DFT results

At the r2SCAN+rVV10 level, a magnesium atom occupying a cobalt lattice site (site 1 of 2) in rhombohedral Co₂Ca₃O₆ (space group R3̄c, No. 167) (1-in-8 replacement) shows a cell spin magnetic moment of 13 μB and a largest local magnetic moment (spin contribution) of 2.945 μB. At the DFT (r2SCAN) level, the (100) surface of BaSr4Ca8 (space group C2/m) (18.9 Å film) shows a surface energy of 0.52 J/m^2. According to DFT (r2SCAN), a neutral silicon-on-silver antisite in orthorhombic AgBaSi (space group Immm, No. 71) (24-site supercell) has a maximum displacement of a host atom from its unrelaxed position of 0.139 Å. At the DFT (PBEsol) level, the (100) surface of Hf4ZrC5 (space group I4/m) (14.6 Å film) shows a workfunction of 3.75 eV. According to DFT (r2SCAN), the (110) facet of tetragonal SnBeSb₂ (space group I4̄2d, No. 122) (10.7 Å thick film) has an electron affinity χ of 4.59 eV. At the optB88-vdW level, the neutral antimony vacancy in trigonal SnCuSb (space group P3m1, No. 156) (27-atom supercell, referenced to the pure elements) (remark: doubtful: it includes the strain energy of another functional's geometry) shows a defect formation energy of 1.19 eV. According to DFT (PBEsol), an iron atom occupying a tin lattice site in tetragonal SnS₂ (tin disulfide) (space group I4₁/amd, No. 141) (1-in-8 replacement) has a unit-cell parameter a of 7.263 Å, a lattice constant c of 10.23 Å, a mean dopant–neighbour distance over the 6 closest atoms of 2.297 Å and a relative variation of the volume per atom of -2.965 %. According to DFT (r2SCAN), an indium atom occupying a zinc lattice site (site 2 of 2) in tetragonal Zn₂HgBeTe₄ (space group I4̄, No. 82) (1-in-10 replacement) (remark: doubtful) has a substitution energy of 1.14 eV. At the hybrid DFT (HSE06) level, the (112̄0) facet of hexagonal ScYCS (space group P6₃mc, No. 186) (3.5 Å thick film) shows a surface energy of 1.17 J/m^2. According to DFT (r2SCAN), the (001) facet of orthorhombic InMgCa (space group Pnma, No. 62) (13.1 Å thick film) has a nearest-neighbor distance averaged over all atoms of 3.042 Å, a film thickness t from the outermost nuclear positions of 11.60 Å and a minimum nearest-neighbour distance of 2.896 Å. According to SCAN+rVV10, Ca2AuCuP2 (space group P-6m2) has a density of states within about 0.4 eV of the Fermi energy of 0.218 states/eV per atom. According to r2SCAN-L, P substituting for N (next to 2 In and 4 Sc) in Sc2InGaN4 (space group Pmmm) (1 in 16) has a calculated E_gap (HOMO-LUMO) of 0.131 eV. At the hybrid DFT (HSE06) level, the neutral tantalum vacancy in tetragonal Nb₆Ta (space group I4/mmm, No. 139) (35-site supercell) shows a density of states within about 0.4 eV of the Fermi energy of 1.127 states/eV per atom. At the vdW-DF-cx level, a lead atom occupying a lutetium lattice site (7-fold site) in orthorhombic TaLu₃O₇ (space group C222₁, No. 20) (1-in-12 replacement) shows a cell spin magnetic moment of 1 μB and a largest local magnetic moment (spin contribution) of 0.241 μB. At the DFT (LDA) level, tetragonal ZnCoBa₂N (space group P4/mmm, No. 123) shows a density of states within about 0.4 eV of the Fermi energy of 0.651 states/eV per atom. According to BEEF-vdW, Ti2GaC MAX phase (space group P63/mmc) has a density of states within about 0.4 eV of the Fermi energy of 0.389 states/eV per atom. At the DFT (PBEsol) level, monoclinic Tl₅F₃Br₂ (space group C2/m, No. 12) shows a hole conductivity effective mass (directional harmonic mean) of 0.762 mₑ, a G_VRH of 4.42 GPa, a Hill-averaged Young's modulus of 11.98 GPa, a Poisson's ratio (Hill) of 0.356 and an aggregate compressional wave velocity VP of 1.636 km s⁻¹. According to DFT (PBEsol), a slab model of the (101̄0) surface of Sn₂Ga₃RhY₃ (≈12-Å-thick layer with the outermost Sn substituted by Ge, indices in the ordered crystal's lattice basis) has a calculated band-gap energy of 0.00 eV. According to DFT (r2SCAN), tetragonal ReLaK₂N₄ (space group I4̄, No. 82) has a hole conductivity effective mass (directional harmonic mean) of 2.535 mₑ. At the DFT (r2SCAN) level, Sc3RhCu2Al3 (space group P-62m) shows a formation energy of -0.63 eV per atom. At the r2SCAN+rVV10 level, monoclinic Ni₅CuSc₅Mg (space group Cm, No. 8) (remark: doubtful: it includes the strain energy of another functional's geometry) shows an excess enthalpy over a mechanical mixture of Immm MgSc₅Cu₆ and Immm MgSc₅Ni₆ of 0.940 meV/atom. According to DFT (PBEsol), Ti3TaWC5 (space group R3m) has a density of states within about 0.4 eV of the Fermi energy of 0.300 states/eV per atom. At the DFT (LDA) level, monoclinic SnPb₄GeBr₁₂ (space group C2/m, No. 12) (remark: doubtful: it includes the strain energy of another functional's geometry) shows an excess enthalpy over a mechanical mixture of R3̄m Pb₂SnBr₆ and R3̄m Pb₂GeBr₆ of -0.851 meV/atom. At the DFT (PBEsol) level, the (110) surface of HfPdCu (space group P4/mmm) (9.5 Å film) shows a surface energy of 1.75 J/m^2. At the DFT (r2SCAN) level, a sheet of WMo4S10 (space group Cm) (1 layer) shows a calculated band-gap energy of 1.78 eV. As measured, Mo0.8W0.2S2 (alloy) has an optical gap of 1.82 eV (direct, exfoliated monolayer, photoluminescence gap). At the PET-OMat-S+D3(BJ) (machine-learned potential) level, a phosphorus atom occupying a selenium lattice site (site 2 of 3) in triclinic ordered ReS₀.₅Se₁.₅ (space group P1̄, No. 2) (1-in-18 replacement) shows a substitution energy of 1.08 eV. According to BEEF-vdW, the (001) facet of tetragonal GdVO₄ (gadolinium vanadate) (space group I4₁/a, No. 88) (11.3 Å thick film) has an ionization potential (IP) of 7.45 eV. According to DFT (PBEsol), a chlorine atom occupying a carbon lattice site (site 5 of 6) in trigonal NbTa₂Cr₃C₆ (space group P3m1, No. 156) (1-in-24 replacement) has a density of states within about 0.4 eV of the Fermi energy of 0.567 states/eV per atom, a spin polarization P close to the Fermi level of 23.45 %, a cell spin magnetic moment of 13.57 μB and a largest local magnetic moment (spin contribution) of 1.435 μB. According to DFT (PBEsol), a slab model of the (110) surface of Zn₂Ag₈Sc (roughly 8 angstroms thick, using the ordered phase's crystallographic axes) has a workfunction of 4.41 eV. At the DFT (r2SCAN) level, rhombohedral Sc₈As₃PSe₄ (space group R3̄m, No. 166) shows a formation energy of -1.80 eV per atom. At the DFT (PBEsol) level, monoclinic Al₂Ga₈N₄As₅P (space group Pm, No. 6) shows a V/N of 17.6 Å^3/atom. According to hybrid DFT (HSE06), a silicon atom occupying a germanium lattice site in trigonal Rh₃Ge₂ (space group P3̄m1, No. 164) (1-in-12 replacement) has a substitution energy of -0.77 eV.